dissociation of adsorbed cyclo[CCHCH(O)CHCH] into cyclo[CCCH(O)CHCH]* and H* on Ir(211) was studied in harmonic transition-state theory on r2SCAN+rVV10//rev-vdW-DF2 (remark: the same calculation in rev-vdW-DF2 missed its lab check on barriers), where its log10 of the forward rate constant in s⁻¹ (200 °C) equals 8.4, its log10 of the forward rate constant in s⁻¹ (300 °C) equals 9.2, its log10 of the forward rate constant in s⁻¹ (400 °C) equals 9.9 and its log10 of the backward rate constant in s⁻¹ (300 °C, per site at unit coverages) equals 3.8.
Within HSE06 hybrid DFT, Te-doped m-HfO2 (P21/c), 3.12 cat% Te (relaxed lattice parameters and positions (zero stress), one Hf31TeO64 SQS, no configurational averaging) (remark: not checked against measurements) is found to have a shortest edge of the pseudocubic cell of 5.137 Å, a middle edge of the pseudocubic cell of 5.177 Å and a longest edge of the pseudocubic cell of 5.316 Å.
Phosphorus trapped by the silicon vacancy in TiSi2 (Fddd) (5 Ti and 9 Si around the P atom, energy to form the vacancy counted, P2 gas as the P source, removed Si placed in a pure Si reservoir) was studied in PBEsol on rescaled r2SCAN geometries (remark: not checked against measurements), where its solution energy (without zero-point energy) equals -1.63 eV and its solution energy (with zero-point energy from r2SCAN) equals -1.60 eV.
Within HSE06 on r2SCAN geometries, a Ga atom (bonded to 4 O and 1 H; to 4 O without the defect; 1.79 Å from the defect) at an O vacancy holding two H (charge 0; as two H on metals; the missing O was bonded to 2 In and 2 Zn; nearest metals Zn at 1.8 Å, Zn at 2.0 Å, In at 2.2 Å, Ga at 3.4 Å and Ga at 3.5 Å) in amorphous InGaZnO4 quenched at 270 K/ps (remark: such values missed their lab check; a learned potential made the glass; includes a lasting rearrangement of the glass) is found to have a quadrupole coupling C_Q of ⁷¹Ga of 15.2 MHz.
The etch step (*O)SiF3 + CH2F2(g) → *OCH2F + SiF4(g) (CH2F2 breaking the last Si-O back bond; once the site has reacted with 2 HF) on amorphous SiO2 with a surface OH concentration of 4.1 × 10¹⁴ cm⁻² (at the silicon atom originally bound to fluorine at 1.56, 1.57 and 1.57 Å and to oxygen at 1.60 Å, with the 1.60 Å bond being cleaved, 1.45 nm² slab model) was studied in HSE06-D3(BJ)//r2SCAN+rVV10 with a CCSD(T) cluster correction (remark: not checked against measurements; a better way to the gas may need less; one patch of a glass that a learned potential made; one site of one small amorphous model; the surface is metastable, as it has a lower form), where its desorption energy of the gaseous product equals 0.33 eV.
an Al_Hf–V_O pair at the 180° domain wall lying in the (010) plane of the polar o-phase (Pca2₁) of Hf0.5Zr0.5O2 (tetragonal motif retained, polar layers lined up, [001] layered cation order, net defect charge +1 e, frac. coords (0, 0, 0) and (0.25, -0.25, -0.25) in the nonpolar parent, O site (CN 3), 53 Å² of DW per defect, DW migration via O displacement within its own cation tetrahedron) was studied in r2SCAN on r2SCAN+rVV10 geometries (remark: not checked against measurements), where its barrier for the same area of wall without the defect equals 0.158 eV.
Within transition-state theory on r2SCAN+rVV10, the reaction O-H* + Ru(chd)(CO)3 → O-Ru(CO)3(chd·H)* (Ru(chd)(CO)3 = tricarbonyl(1,3-cyclohexadiene)ruthenium) on β-Si3N4(0001) with 6.0 OH/nm² and 6.0 NH/nm² (lateral cell area 1.50 nm², under 10 Pa of gas) (remark: this method missed its lab check on sticking probabilities; a lower path may exist; the slab has a lower form; with estimated vibrations) is found to have a log10 of the prefactor of the reaction from the adsorbed state in s⁻¹ (250 °C) of 13.2 and a log10 of the rate constant of the reaction from the adsorbed state in s⁻¹ (250 °C) of 1.5.
an isolated slab with 2 metal-atom layers built from bulk antipolar Pbca Hf0.5Zr0.5O2 in the (001) orientation (pristine surface, alternating planes of hafnium and zirconium, indexed using lattice parameters 10.0, 5.2 and 5.1 Å) was studied in HSE06 on r2SCAN+rVV10 geometries (remark: not checked against measurements; the film left that phase as it relaxed, and what it became depends on the search; the k-mesh can miss a band edge), where its ionisation energy (face with the higher vacuum level) equals 8.54 eV, its ionisation energy (face with the lower vacuum level) equals 7.84 eV, its electron affinity (face with the higher vacuum level) equals 3.24 eV, its electron affinity (face with the lower vacuum level) equals 2.53 eV and its calculated band gap (counting any surface states) equals 5.30 eV.
Within transition-state theory on rev-vdW-DF2//r2SCAN+rVV10, the reaction O-H* + MoO2Cl2 → O-MoO2Cl* + HCl at a full inhibitor layer of CF3C2H4SH (bound by CF3C2H4SH + OH* → C3H4SF3* + H2O; 2.7 per nm²), less one molecule per cell, on amorphous Al2O3 with 7.2×10¹⁴ OH/cm² (lateral cell area 1.11 nm², under 10 Pa of gas) (remark: not checked against measurements; from a constrained structure, not a true saddle; one patch of a glass that a learned potential made; the slab has a lower form; with estimated vibrations) is found to have a log10 of the rate constant of the reaction from the adsorbed state in s⁻¹ (400 °C) of 3.9.
Within transition-state theory on ωB97M-V//r2SCAN+rVV10, the reaction GeH4(g) + H* → GeH3* + H2(g) (exchange with a surface group; the molecule's H atom bonds to the surface group's H atom, and the rest of the molecule stays on the surface) at a surface Ga atom on GaN(0001) surface with hydrogen adatoms (H coverage of 3/4 monolayer, surface supercell of 1.05 nm²) (remark: not checked against measurements) is found to have a log10 of the rate of crossing the barrier in s⁻¹ (from the gas at 1 Torr, per free site, 700 °C) of -1.0, a log10 of the rate of crossing the barrier in s⁻¹ (from the gas at 1 Torr, per free site, 900 °C) of -0.1, a log10 of the rate of crossing the barrier in s⁻¹ (from the gas at 1 Torr, per free site, 1100 °C) of 0.6, a log10 of the rate constant of crossing the barrier in s⁻¹ (from the adsorbed state, 700 °C) of 4.7, a log10 of the rate constant of crossing the barrier in s⁻¹ (from the adsorbed state, 900 °C) of 6.0 and a log10 of the rate constant of crossing the barrier in s⁻¹ (from the adsorbed state, 1100 °C) of 6.9.
Interstitial Cl in Si2ON2 (Cmc21) was studied in r2SCAN meta-GGA, where its Bader charge of the Cl atom (defect charge +1) equals 0.04 e, its Bader charge of the Cl atom (defect charge 0) equals -0.28 e and its Bader charge of the Cl atom (defect charge -1) equals -0.79 e.
Ti at the Σ11 [1-10] symmetric tilt grain boundary with (113) boundary plane in fcc Al (taking the place of aluminum atoms, 2.52 solute atoms per square nanometre) was studied in r2SCAN meta-GGA, where its shortest Ti-Al distance equals 2.78 Å and its expansion normal to the boundary, relative to the clean one equals 0.01 Å.
the addition reaction MoOF4 + SiH4 → Mo(SiH3)(OH)F4 in the gas phase was studied in transition-state theory with Eckart tunneling on ωB97M-V//ωB97X-D3(BJ) (remark: not checked against measurements; may be far slower at low pressure), where its log10 of the rate constant in cm³ molecule⁻¹ s⁻¹ (100 °C, high-pressure limit) equals -44.5, its log10 of the rate constant in cm³ molecule⁻¹ s⁻¹ (200 °C, high-pressure limit) equals -37.9, its log10 of the rate constant in cm³ molecule⁻¹ s⁻¹ (300 °C, high-pressure limit) equals -33.5 and its log10 of the rate constant in cm³ molecule⁻¹ s⁻¹ (400 °C, high-pressure limit) equals -30.4.
the gas-phase reaction MoOCl4 + Si(NH2)(OSiH3)3 → MoO(NH2)Cl3 + SiCl(OSiH3)3 (second reactant: a molecular model of an amino group on oxide; surface modeled: silicon oxynitride) was studied in ωB97X-D3(BJ), where its activation entropy at 298 K and 1 bar (from separated reactants, singlet path) equals -243.8 J/(mol K) and its zero-point contribution to the activation enthalpy (from separated reactants, singlet path) equals 12.4 kJ/mol.
One impact of a neutral 6.8 eV Xe atom on bare Pt(111) (incident at 45° from the normal, on a line that passes 1.84 Å from Pt at the top and 1.91 Å from Pt at the top, slab at 0 K, depths below the host's highest atom, negative above it) was studied in r2SCAN molecular dynamics (remark: one trajectory, not a mean), where its gain in potential energy (at 1.3 fs) equals -0.06 eV, its gain in potential energy (at 24 fs) equals -0.10 eV, its gain in potential energy (at 44.4 fs) equals -0.11 eV, its gain in potential energy (at 64.9 fs) equals 0.02 eV, its gain in potential energy (at 85.7 fs) equals 0.50 eV and its gain in potential energy (at 108.1 fs) equals 1.89 eV.
Within HSE06 hybrid DFT, Al on Te's site in free-standing monolayer 2H-MoTe2 (remark: a lower bound, as the guest's own compounds aren't counted; not checked against measurements) is found to have a formation energy when neutral (Mo-rich, with Al from fcc Al) of 1.74 eV and a formation energy when neutral (Te-rich, with Al from fcc Al) of 2.24 eV.